Calculated properties

DFT-HSE06 predicts that rhombohedral GaPdSrBa(11-20) surface in R3m (6.7 Å film) has a WF of 2.6 eV.
DFT-HSE06 gives rhombohedral RhIr4(10-11) surface in R-3m (7.0 Å film) an average DOS within approximately ±0.2 eV of the Fermi level of 0.845 states/eV per atom.